An In atom (neighbours O at 2.07, 2.15, 2.22, 2.22, 2.24 and 2.25 Å; nearest metal Zn at 2.99 Å; 6.53 Å from the defect) at interstitial H (charge 0; as a hydroxyl; nearest metals Ga at 2.4 Å, Zn at 2.6 Å, In at 2.7 Å, Ga at 3.2 Å and Zn at 3.2 Å) in a-InGaZnO4 at a low density of 4.75 g/cm³ was studied in LAK on r2SCAN geometries (remark: not checked against measurements; a learned potential made the glass; it may ionize in a larger cell; the isotropic part lacks core polarization), where its isotropic ¹¹⁵In hyperfine coupling equals 90.0 MHz, its principal ¹¹⁵In hyperfine value (smallest in size) equals 89.0 MHz, its principal ¹¹⁵In hyperfine value (middle in size) equals 89.0 MHz and its principal ¹¹⁵In hyperfine value (largest in size) equals 91.0 MHz.